First-principles data

Crystal & Space group & Case & Functional & Remark & Result \\
\hline
orthorhombic BO2N & Pmm2 & - & PET-MAD-S 1.6 (machine-learned potential) & - & volume 9.3 Å³/atom \\
HfSnO4 & Pmn21 & at 20 GPa & r2SCAN & - & lattice constant a 3.148 Å; lattice constant b 9.401 Å; lattice constant c 4.574 Å; density 8.863 g/cm³; mean distance to the nearest neighbour 2.008 Å; mean distance from the Sn site to its 6 nearest neighbours 2.021 Å \\
hexagonal NbMnFe4 & P6_3mc & - & PBEsol & - & computed band gap 0.00 eV \\
α-cristobalite SiO2 & P41212 & - & PBE+D3(BJ)-ATM & - & hole mass (harmonic mean over directions) 2.045 m_e \\
α-CuAlCl4 & - & +1% uniaxial strain along [001] & MACE-MPA-0+D3(BJ) (machine-learned potential) & - & energy relative to the unstrained cell 0.097 meV/atom; uniaxial stress, positive in tension 0.130 GPa \\
Li6CO & P-6m2 & - & MACE-MPA-0 (machine-learned potential) & - & formation energy -0.40 eV/atom \\
monoclinic MgZnO2 & Cm & +2.4% uniaxial strain along [010] & TPSS & - & hole mass (harmonic mean over directions) 1.006 m_e \\
rhombohedral CoNi2Cu2 & R3m & -0.75% biaxial strain in the (0001) plane & EAM (force field) & - & energy relative to the unstrained cell 1.402 meV/atom; mean in-plane stress, positive in tension -2.717 GPa \\
WMo3S8 & P-6m2 & -1% biaxial strain in the (0001) plane & GFN1-xTB (tight binding) & doubtful: it relaxed to a cell whose proportions differ from the given one's by over 8% & energy relative to the unstrained cell 2.233 meV/atom; mean in-plane stress, positive in tension -2.084 GPa \\
Ag5CuSn6 & P-3m1 & - & r2SCAN & - & formation energy 0.08 eV/atom \\
trigonal Sn5Ge3Si4 & P3m1 & - & PBEsol & - & formation energy 0.13 eV/atom \\
SiGe3O8 & C2 & +2% uniaxial strain along [010], other dimensions held & r2SCAN & - & hole mass (harmonic mean over directions) 2.771 m_e; energy relative to the unstrained cell 0.376 meV/atom; uniaxial stress, positive in tension 0.848 GPa \\